DFT results

| formula | case | theory | remark | EA [eV] |
|---|---|---|---|---|
| Sn2SSe3 | nanosheet | LDA | doubtful | 5.50 |
| WSSe | nanosheet | HSE06@PBE | doubtful | 3.60 |
| TiSnS4 | nanosheet, +1.2% biaxial strain in its plane | PW91 | - | 6.50 |
| GaSe | sheet | GGA-PBEsol | - | 4.18 |
| BiSbTe3 | sheet | GGA-PBEsol | - | 4.39 |
| ZrSnS4 | nanosheet | MS2 | - | 6.17 |
| SnSSe | nanosheet | GGA-PBEsol | doubtful | 5.39 |
| CaHI | nanosheet | GGA-PBE | - | 2.99 |
| SnPtS4 | sheet, +1.2% biaxial strain in its plane | GGA-PBEsol | - | 4.86 |
| SnGeBi4Te8 | nanosheet, +2% uniaxial strain along a shortest lattice vector | rSCAN | - | 4.37 |
| Ge2SSe | nanosheet | HSEsol | - | 3.17 |
| PtS2 | nanosheet, on the lattice of PtSe2 | GGA-PBE | - | 4.83 |
| SnGeSe2 | nanosheet, +2% biaxial strain in its plane | PBEsol+SOC | doubtful | 3.77 |
| WMoS4 | nanosheet, +3.2% uniaxial strain along a shortest lattice vector | revPBE | - | 4.30 |
| BAs | sheet | r²SCAN | - | 4.11 |
| SnSc2Te4 | sheet | HSE06 | - | 4.41 |
| BiTeI | nanosheet, +0.75% biaxial strain in its plane | GGA-PBE | doubtful | 4.25 |
| In2SeS | nanosheet | HSE06@PBE | doubtful | 4.22 |
| TlI | nanosheet, +6% biaxial strain in its plane | PBE0@PBE | - | 2.10 |
| Pt4SeS7 | nanosheet, +2% biaxial strain in its plane | GGA-PBE | doubtful | 4.81 |
| ScGe2SbS5 | nanosheet, -1% biaxial strain in its plane | GGA-PBEsol | doubtful | 5.56 |
| La2OSe2 | nanosheet | optB88-vdW | - | 4.77 |
| LaCl3 | sheet | GGA-PBEsol | - | 3.45 |
| Bi2S3 | nanosheet, +6% uniaxial strain along a shortest lattice vector | GGA-PBE | - | 5.67 |